DFT results

| formula | case | method | remark | result |
|---|---|---|---|---|
| solid Cr(C9H21OSi)4 (C9H21OSi has SMILES CC(C)(C)[Si](C)([O-])C(C)(C)C) | molecular crystal, sp. gr. C2/c, Z$_{prim}$ = 2, one ordered configuration of the disordered crystal | r²SCAN-D4//rev-vdW-DF2 | the same calculation in rev-vdW-DF2 missed its lab check on differences between like compounds | sublimation energy at 0 K without ZPE 159.4 kJ mol⁻¹; sublimation enthalpy at 298 K, estimated as the static lattice energy magnitude minus 2RT 154.5 kJ mol⁻¹; D4 contribution to ΔE$_{sub}$ (static) 126.7 kJ mol⁻¹ |
| solid Y(ptac)3(bipy) | molecular crystal, space group P-1, 2 formula units per primitive cell, hypothetical packing copied from the Er analogue | r²SCAN-D4//rev-vdW-DF2 | the same calculation in rev-vdW-DF2 missed its lab check on differences between like compounds | sublimation energy at 0 K without ZPE 192.5 kJ mol⁻¹; sublimation enthalpy at 298 K, estimated as the static lattice energy magnitude minus 2RT 187.6 kJ mol⁻¹; D4 contribution to ΔE$_{sub}$ (static) 115.8 kJ mol⁻¹ |
| solid Ti(C9H19O4Si2)2(OSiMe3)2 (C9H19O4Si2 has SMILES C[Si](C)(C)OC(=O)C=C([O-])O[Si](C)(C)C) | hypothetical molecular crystal isostructural with its zirconium counterpart, space group C2/c, 2 formula units per primitive cell | PBE0-D4//rev-vdW-DF2 | the same calculation in rev-vdW-DF2 missed its lab check on differences between like compounds | sublimation energy at 0 K without ZPE 126.9 kJ mol⁻¹; ΔH$_{sub}$(298 K) 122.9 kJ mol⁻¹; D4 contribution to ΔE$_{sub}$ (static) 152.4 kJ mol⁻¹ |
| sublimation of Mo$_2$Cl$_{10}$ | crystalline molecular solid, P21/c symmetry, primitive-cell Z = 4 | rev-vdW-DF2 | this method missed its lab check on differences between like compounds; the crystal's electronic state is unsure; this functional's sublimation energies depend on the pseudopotentials | sublimation energy at 0 K without ZPE 139.1 kJ mol⁻¹; ΔH$_{sub}$(298 K) 134.5 kJ mol⁻¹; cohesive energy of the crystal relative to unrelaxed molecules 142.2 kJ mol⁻¹; conformational energy change from the in-crystal to the relaxed gas-phase geometry -3.1 kJ mol⁻¹ |
| solid Cr(C10H16Si)(CO)3 (C10H16Si has SMILES Cc1ccc([Si](C)(C)C)cc1) | crystalline molecular solid, P21/c symmetry, primitive-cell Z = 4 | PBE0-D4//rev-vdW-DF2 | the same calculation in rev-vdW-DF2 missed its lab check on differences between like compounds | sublimation energy at 0 K without ZPE 110.6 kJ mol⁻¹; sublimation enthalpy at 298 K, estimated as the static lattice energy magnitude minus 2RT 105.6 kJ mol⁻¹; D4 contribution to ΔE$_{sub}$ (static) 108.0 kJ mol⁻¹ |
| solid C9H20BN (SMILES [BH3-][N+]12CCCCC1CCCC2) | molecular crystal, space group Pnma, Z = 4 | rev-vdW-DF2 | this method missed its lab check on differences between like compounds; this functional's sublimation energies depend on the pseudopotentials | sublimation energy at 0 K without ZPE 98.8 kJ mol⁻¹; ΔH$_{sub}$(298 K) 93.7 kJ mol⁻¹; cohesive energy of the crystal relative to unrelaxed molecules 100.1 kJ mol⁻¹; conformational energy change from the in-crystal to the relaxed gas-phase geometry -1.3 kJ mol⁻¹ |
| solid Sm(C2H12B2N)3(thf) (C2H12B2N has SMILES [BH3-][N+]([BH3-])(C)C) | molecular crystal, space group Pca21, 8 formula units per primitive cell | PBE0-D4//rev-vdW-DF2 | the same calculation in rev-vdW-DF2 missed its lab check on differences between like compounds | sublimation energy at 0 K without ZPE 116.1 kJ mol⁻¹; sublimation enthalpy at 298 K, estimated as the static lattice energy magnitude minus 2RT 111.1 kJ mol⁻¹; D4 contribution to ΔE$_{sub}$ (static) 122.7 kJ mol⁻¹ |
| solid C8H18S2Te (SMILES CC(C)(C)S[Te]SC(C)(C)C) | crystalline molecular solid, C2/c symmetry, primitive-cell Z = 2 | r²SCAN-D4//rev-vdW-DF2 | the same calculation in rev-vdW-DF2 missed its lab check on differences between like compounds | sublimation energy at 0 K without ZPE 90.7 kJ mol⁻¹; ΔH$_{sub}$(298 K) 86.2 kJ mol⁻¹; D4 contribution to ΔE$_{sub}$ (static) 59.1 kJ mol⁻¹ |
| sublimation Al3(C5Me5)3H6(s) → Al3(C5Me5)3H6(g) | molecular crystal, s.g. Pna2₁, 4 formula units per unit cell | rev-vdW-DF2 | this method missed its lab check on differences between like compounds; this functional's sublimation energies depend on the pseudopotentials | sublimation energy at 0 K without ZPE 174.2 kJ mol⁻¹; sublimation enthalpy at 298 K, estimated as the static lattice energy magnitude minus 2RT 169.2 kJ mol⁻¹; cohesive energy of the crystal relative to unrelaxed molecules 188.3 kJ mol⁻¹; conformational energy change from the in-crystal to the relaxed gas-phase geometry -14.1 kJ mol⁻¹ |
| sublimation 1/2 Al2(C6H14NO)2(Me)4(s) → AlC8H20NO(g) (C6H14NO has SMILES CC(C)N([O-])C(C)C) | molecular solid, space group: P-1, formula units per primitive cell: 1 | PBE0-D4//rev-vdW-DF2 | the same calculation in rev-vdW-DF2 missed its lab check on differences between like compounds | sublimation energy at 0 K without ZPE 138.4 kJ mol⁻¹; ΔH$_{sub}$(298 K) 133.4 kJ mol⁻¹ |
| solid In2(C8H5F3NO)2(OtBu)4 (C8H5F3NO has SMILES [O-]C(=Cc1ccccn1)C(F)(F)F) | hypothetical molecular crystal isostructural with its aluminum counterpart, space group P21/c, 4 formula units per primitive cell | r²SCAN+rVV10//rev-vdW-DF2 | the same calculation in rev-vdW-DF2 missed its lab check on differences between like compounds | sublimation energy at 0 K without ZPE 179.4 kJ mol⁻¹; sublimation enthalpy at 298 K, estimated as the static lattice energy magnitude minus 2RT 174.5 kJ mol⁻¹ |
| solid Cr(C10H14O)(CO)3 (C10H14O has SMILES CCOCCc1ccccc1) | crystalline molecular solid, P21/c symmetry, primitive-cell Z = 4 | r²SCAN-D4//rev-vdW-DF2 | the same calculation in rev-vdW-DF2 missed its lab check on differences between like compounds | sublimation energy at 0 K without ZPE 120.7 kJ mol⁻¹; ΔH$_{sub}$(298 K) 115.0 kJ mol⁻¹; D4 contribution to ΔE$_{sub}$ (static) 63.8 kJ mol⁻¹ |
| sublimation Zr2(hmds)2(NMe2)4Cl2(s) → Zr2(hmds)2(NMe2)4Cl2(g) | crystalline molecular solid, C2/c symmetry, primitive-cell Z = 2 | r²SCAN-D4//rev-vdW-DF2 | the same calculation in rev-vdW-DF2 missed its lab check on differences between like compounds | sublimation energy at 0 K without ZPE 146.7 kJ mol⁻¹; sublimation enthalpy at 298 K, estimated as the static lattice energy magnitude minus 2RT 141.8 kJ mol⁻¹; D4 contribution to ΔE$_{sub}$ (static) 111.3 kJ mol⁻¹ |
| sublimation of 1/2 Mn2(C8H20O4Sb)4(s) to MnC16H40O8Sb2(g) | molecular crystal, space group P-1, 1 formula unit per primitive cell | r²SCAN-D4//rev-vdW-DF2 | the same calculation in rev-vdW-DF2 missed its lab check on differences between like compounds | sublimation energy at 0 K without ZPE 196.8 kJ mol⁻¹; sublimation enthalpy at 298 K, estimated as the static lattice energy magnitude minus 2RT 191.9 kJ mol⁻¹ |
| solid V(acac)3 | molecular crystal, space group P21/c | PBE0-D4//rev-vdW-DF2 | the same calculation in rev-vdW-DF2 missed its lab check on differences between like compounds | sublimation energy at 0 K without ZPE 127.3 kJ mol⁻¹; ΔH$_{sub}$(298 K) 122.1 kJ mol⁻¹; D4 contribution to ΔE$_{sub}$ (static) 133.2 kJ mol⁻¹ |
| solid Cd(C6H16N2)(hfac)2 (C6H16N2 has SMILES CCN(CC)CCN) | molecular crystal, space group Pbca, 8 formula units per primitive cell, an ordered model of a disordered crystal | r²SCAN+rVV10//rev-vdW-DF2 | the same calculation in rev-vdW-DF2 missed its lab check on differences between like compounds | sublimation energy at 0 K without ZPE 183.2 kJ mol⁻¹; sublimation enthalpy at 298 K, estimated as the static lattice energy magnitude minus 2RT 178.2 kJ mol⁻¹ |
| solid Gd(C13H23)3 (C13H23 has SMILES C=C(C=C([CH2-])C(C)(C)C)C(C)(C)C) | hypothetical molecular crystal isostructural with its neodymium counterpart, space group P-1, 2 formula units per primitive cell | r²SCAN+rVV10//rev-vdW-DF2 | the same calculation in rev-vdW-DF2 missed its lab check on differences between like compounds | sublimation energy at 0 K without ZPE 179.0 kJ mol⁻¹; sublimation enthalpy at 298 K, estimated as the static lattice energy magnitude minus 2RT 174.1 kJ mol⁻¹ |
| solid Fe2(C3H6Se2)(CO)6 (C3H6Se2 has SMILES [Se-]CCC[Se-]) | molecular crystal, space group P21, 2 formula units per primitive cell, an ordered model of a disordered crystal | r²SCAN+rVV10//rev-vdW-DF2 | the same calculation in rev-vdW-DF2 missed its lab check on differences between like compounds | sublimation energy at 0 K without ZPE 114.8 kJ mol⁻¹; ΔH$_{sub}$(298 K) 110.2 kJ mol⁻¹ |
| solid W(C9H14Si)2 (C9H14Si has SMILES C[Si](C)(C)c1ccccc1) | molecular crystal, space group P212121, 4 formula units per primitive cell, hypothetical packing copied from the Cr analogue | r²SCAN+rVV10//rev-vdW-DF2 | the same calculation in rev-vdW-DF2 missed its lab check on differences between like compounds | sublimation energy at 0 K without ZPE 132.1 kJ mol⁻¹; sublimation enthalpy at 298 K, estimated as the static lattice energy magnitude minus 2RT 127.1 kJ mol⁻¹ |
| sublimation Al2(C4H11OSi)2(CH2SiMe3)4(s) → Al2(C4H11OSi)2(CH2SiMe3)4(g) (C4H11OSi has SMILES C[Si](C)(C)C[O-], CH2SiMe3 has SMILES C[Si](C)(C)[CH2-]) | hypothetical molecular crystal isostructural with its gallium counterpart, space group P-1, 2 formula units per primitive cell | r²SCAN-D4//rev-vdW-DF2 | the same calculation in rev-vdW-DF2 missed its lab check on differences between like compounds | sublimation energy at 0 K without ZPE 143.8 kJ mol⁻¹; ΔH$_{sub}$(298 K) 140.4 kJ mol⁻¹; D4 contribution to ΔE$_{sub}$ (static) 112.2 kJ mol⁻¹ |
| solid C20H44Cl2N4Si2 (SMILES CC(C)(C)N1CCN(C(C)(C)C)[Si]1(Cl)[Si]1(Cl)N(C(C)(C)C)CCN1C(C)(C)C) | molecular crystal, space group P21/c, 4 formula units per primitive cell | r²SCAN-D4//rev-vdW-DF2 | the same calculation in rev-vdW-DF2 missed its lab check on differences between like compounds | sublimation energy at 0 K without ZPE 123.9 kJ mol⁻¹; sublimation enthalpy at 298 K, estimated as the static lattice energy magnitude minus 2RT 118.9 kJ mol⁻¹; D4 contribution to ΔE$_{sub}$ (static) 89.8 kJ mol⁻¹ |
| solid C10H20ClN2Sb (SMILES CC(C)(C)[N]1C=C[N](C(C)(C)C)[Sb]1[Cl]) | molecular crystal, space group Pbca, Z = 8 | r²SCAN-D4//rev-vdW-DF2 | the same calculation in rev-vdW-DF2 missed its lab check on differences between like compounds; the crystal's bond lengths may be wrong, to judge by measurements; the molecule's bonding changes as it leaves the crystal | sublimation energy at 0 K without ZPE 104.4 kJ mol⁻¹; ΔH$_{sub}$(298 K) 98.9 kJ mol⁻¹; D4 contribution to ΔE$_{sub}$ (static) 60.8 kJ mol⁻¹ |
| solid In(C9H16NO2)3 (C9H16NO2 has SMILES CCOCCN=C(C)C=C(C)[O-]) | hypothetical molecular crystal isostructural with its gallium counterpart, space group P21/c, 4 formula units per primitive cell | r²SCAN-D4//rev-vdW-DF2 | the same calculation in rev-vdW-DF2 missed its lab check on differences between like compounds | sublimation energy at 0 K without ZPE 153.9 kJ mol⁻¹; sublimation enthalpy at 298 K, estimated as the static lattice energy magnitude minus 2RT 149.0 kJ mol⁻¹; D4 contribution to ΔE$_{sub}$ (static) 104.5 kJ mol⁻¹ |
| solid Cr(C2HF2N)(CO)5 (C2HF2N has SMILES [C-]#[N+]C(F)F) | crystalline molecular solid, P-1 symmetry, primitive-cell Z = 2 | PBE0-D4//rev-vdW-DF2 | the same calculation in rev-vdW-DF2 missed its lab check on differences between like compounds | sublimation energy at 0 K without ZPE 87.5 kJ mol⁻¹; ΔH$_{sub}$(298 K) 81.6 kJ mol⁻¹; D4 contribution to ΔE$_{sub}$ (static) 88.8 kJ mol⁻¹ |